Simulation summary

crystal & symmetry & system & functional & remark & energy of substitution [eV] \\
\hline
TaCoSi & #62 & Nb$_{\mathrm{Ta}}$ defect, 1 in 8 & HSE06 hybrid DFT & - & -0.1 \\
WMoS$_{2}$Se$_{2}$ & #31 & Cr$_{\mathrm{W}}$ defect, 1 in 4 & SCAN+rVV10 & doubtful: it includes the strain energy of another functional's geometry & 0.7 \\
D022 VPt$_{3}$ & - & Au$_{\mathrm{Pt}}$ defect (site 1 of 2), 1 in 24 & r2SCAN meta-GGA & - & 0.5 \\
beta1-Ni$_{3}$Si & - & Fe$_{\mathrm{Si}}$ defect, 1 in 8 & r2SCAN meta-GGA & - & 1.6 \\
Sc$_{4}$AuGa$_{3}$ & #123 & Pt$_{\mathrm{Au}}$ defect, 1 in 4 & r2SCAN+SOC & - & -0.9 \\
InGa4Al3N8 & Cm & Mg substituting for Al (site 3 of 3), 1 in 9 & DFT-LDA & doubtful: it includes the strain energy of another functional's geometry & 3.0 \\
L12 Pt3Ag & Pm-3m & Nb substituting for Pt, 1 in 24 & HSE06 hybrid DFT & - & -2.5 \\
Ta$_{3}$V$_{2}$C$_{5}$ & #12 & B$_{\mathrm{C}}$ defect (next to 3 Ta and 3 V), 1 in 15 & r2SCAN meta-GGA & - & 0.2 \\
VAu3 & I4/mmm & Ag substituting for Au (site 1 of 2), 1 in 24 & DFT (PBEsol) & - & 0.2 \\
MgScNiCu & #216 & Zr$_{\mathrm{Sc}}$ defect, 1 in 8 & SG4 & - & 0.0 \\
Sn2GeS3Se3 & P3m1 & Sb substituting for Se (site 2 of 3), 1 in 12 & r2SCAN+D3(BJ) & - & 1.4 \\
NaLaFeWO$_{6}$ & #4 & Lu$_{\mathrm{La}}$ defect, 1 in 4 & DFT (PBEsol) & - & 0.6 \\
AgZnInSe$_{3}$ & #8 & Tl$_{\mathrm{In}}$ defect, 1 in 6 & DFT (PBEsol) & - & 0.9 \\
HfSiC$_{2}$ & #115 & Ga$_{\mathrm{Si}}$ defect, 1 in 8 & DFT (PBEsol) & - & 1.0 \\
SnGeO$_{4}$ & #65 & B$_{\mathrm{Ge}}$ defect, 1 in 8 & r2SCAN+rVV10 & - & 2.8 \\
BaLaZn$_{2}$Si$_{2}$ & #164 & Cd$_{\mathrm{Zn}}$ defect, 1 in 8 & vdW-DF2 & doubtful: it includes the strain energy of another functional's geometry & 0.5 \\